DFT results

## orthorhombic ordered Sn0.1Ge0.9 (Imm2, No. 44)
r²SCAN results
volume: 24.0 Å³ per atom